DFT results

We ran PBEsol ΔSCF on HSE06 geometries on an O atom (bonded to 1 Ga at 1.83 Å and 2 Zn at 1.91 to 1.97 Å; 4.8 Å from the defect's centre; 1.4 Å into the amorphous InGaZnO4 from the interface) at an O vacancy (charge 0; 2.4 Å into the amorphous InGaZnO4 from the interface) in a stack of amorphous InGaZnO4 with an amorphous HfO2 overlayer (remark: atoms' shifts narrowly missed their lab check; one small model of the interface; includes a wider rearrangement of the stack; atoms move off their sites) and found that its contribution of final-state screening to the oxygen 1s XPS shift compared with the same atom without the defect is -0.04 eV.
When an O atom (in C2H7GaNO; bonded to H and Ga) of the adsorbed product of the step O-Ga(NMe2)2* + H2O → O-Ga(NMe2)(OH)* + HNMe2 (earlier: Ga(NMe2)3 monomer binds at O-H and loses NMe2 as HNMe2) on hydroxylated (0001) surface of wurtzite ZnO with 5.6 bridging OH groups per nm² (at a coverage of 0.92/nm²) is calculated with r2SCAN ΔSCF on r2SCAN+rVV10 geometries (remark: its lab check passed, but had no case like this; the slab has an unscreened polarization field; the product may have lower forms), the O 1s core-level shift from the substrate line (final-state part only) is 1.76 eV.